Calculated properties

Crystal	Space group	Functional	Hyperbolic window width [eV]	Average imaginary part of the interband relative permittivity (800–2500 nm)
La6AgSn	I4/mmm, tetragonal	r2SCAN	0.00	55
RhPdB	Fdd2, orthorhombic	r2SCAN	0.00	46
ScMgZr2	P4mm, tetragonal	r2SCAN	0.00	45
Ba2Pt4Zn5	Fmmm, orthorhombic	r2SCAN	0.00	39